DFT results

## silver, thin film exposing the (0001) face, ~12 Å thick, outermost Ag replaced by Au
DFT-PBEsol results
average nearest-neighbour interatomic distance: 2.857 Å
thickness t measured between outermost atomic centres: 9.366 Å
distance from a substituted site to the nearest host atom in the film: 2.886 Å

## zinc-blende aluminum phosphide, (110)-oriented surface, film thickness 11.7 Å
DFT-PBE results
average nearest-neighbour interatomic distance: 2.359 Å
z$_{max}$ − z$_{min}$ of the slab's atomic positions: 10.11 Å
shortest nearest-neighbor distance: 2.335 Å

## MoWS$_4$ (space group No. 8), two-dimensional structure, number of layers: 3
PBE+D3(BJ) results
average nearest-neighbour interatomic distance: 2.403 Å
thickness t measured between outermost atomic centres: 15.22 Å
mean interlayer spacing ⟨d⟩: 6.038 Å

## FePtNi (space group No. 44), (100)-oriented surface, film thickness 5.4 Å
DFT-PBE results
average nearest-neighbour interatomic distance: 2.497 Å
z$_{max}$ − z$_{min}$ of the slab's atomic positions: 3.847 Å
shortest nearest-neighbor distance: 2.461 Å

## gallium nitride (space group No. 166), (11$\bar{2}$0)-oriented surface, film thickness 7.9 Å
DFT-PBEsol results
average nearest-neighbour interatomic distance: 1.683 Å
z$_{max}$ − z$_{min}$ of the slab's atomic positions: 6.641 Å
shortest nearest-neighbor distance: 1.305 Å

## MgNiO2 (space group R-3m), (11-20) surface, 4.5 Å film
DFT-PBE results
average nearest-neighbour interatomic distance: 2.007 Å
z$_{max}$ − z$_{min}$ of the slab's atomic positions: 2.864 Å
shortest nearest-neighbor distance: 1.956 Å

## InCu$_3$O$_2$ (space group No. 166), (0001)-oriented surface, film thickness 9.8 Å
DFT-PBE results
average nearest-neighbour interatomic distance: 1.946 Å
z$_{max}$ − z$_{min}$ of the slab's atomic positions: 7.821 Å
shortest nearest-neighbor distance: 1.834 Å

## PdNiGe$_2$ (space group No. 31), (100)-oriented surface, film thickness 3.5 Å
DFT-PBEsol results
average nearest-neighbour interatomic distance: 2.437 Å
z$_{max}$ − z$_{min}$ of the slab's atomic positions: 2.652 Å
shortest nearest-neighbor distance: 2.437 Å

## Ge$_2$SiN$_4$ (space group No. 11), (010)-oriented surface, film thickness 6.0 Å
DFT (LDA) results
average nearest-neighbour interatomic distance: 1.723 Å
z$_{max}$ − z$_{min}$ of the slab's atomic positions: 5.072 Å
shortest nearest-neighbor distance: 1.621 Å

## fcc ytterbium (space group No. 225), (001)-oriented surface, film thickness 5.4 Å
DFT-r2SCAN results
average nearest-neighbour interatomic distance: 3.734 Å
z$_{max}$ − z$_{min}$ of the slab's atomic positions: 2.594 Å
shortest nearest-neighbor distance: 3.734 Å

## lanthanum lutetium oxide (space group No. 11), (010)-oriented surface, film thickness 7.5 Å
DFT-PBE results
average nearest-neighbour interatomic distance: 2.180 Å
z$_{max}$ − z$_{min}$ of the slab's atomic positions: 6.188 Å
shortest nearest-neighbor distance: 2.046 Å

## Sn$_2$PbS$_3$ (space group No. 164), (10$\bar{1}$0)-oriented surface, film thickness 14.5 Å
DFT-PBE results
average nearest-neighbour interatomic distance: 2.700 Å
z$_{max}$ − z$_{min}$ of the slab's atomic positions: 13.62 Å
shortest nearest-neighbor distance: 2.571 Å